formula, space group, theory, result
Mg2LaBiO6, R3, MACE-MPA-0 (machine-learned potential), E_form -2.40 eV/atom
Ag2CuAu9, C2/m, PET-OMat-S (machine-learned potential), lowest zone-centre optic mode frequency (negative when imaginary) 42.56 cm-1